Computed values

NaCu3S2 (space group Fd-3m, cubic) by an independent-particle absorption spectrum (r²SCAN, shifted to HSE06's gap) → independent-particle electronic dielectric constant 6.58, zero-frequency birefringence at the independent-particle level 0.000, n(0) (IPA) 2.56, polarization anisotropy of the absorption onset 0.00 eV, calculated energy of the absorption threshold above the fundamental gap 0.44 eV
GaSbO3 (space group R3m, rhombohedral) by r²SCAN, static, by perturbation theory → d_powder(ω = 0) 8.03 pm/V, largest zero-frequency second-harmonic coefficient d for co-polarized fields 10.89 pm/V
Pb2SnF6 (space group P21/c, monoclinic) by r²SCAN, of the electrons alone, at long wavelengths → birefringence δ 0.043, refr. index 1.848
LuY3ZrIn3 (space group P-31m) by r2SCAN meta-GGA → magnetic moment per atom 0.0 μ_B/atom